First-principles data

crystal  space group  case  method  result
PdCu  R-3m  at 6 GPa  r2SCAN  change in volume -3.141 %
In₂AlN₂As  P3m1  -  PET-OMAD-S (machine-learned potential)  elastic constant C44 20.47 GPa; Poisson's ratio (Hill average) 0.386; Vickers hardness (empirical estimate) 3.703 GPa; longitudinal speed of sound in a polycrystal 4.798 km/s; transverse speed of sound in a polycrystal 2.068 km/s; elastic Debye temperature 268.7 K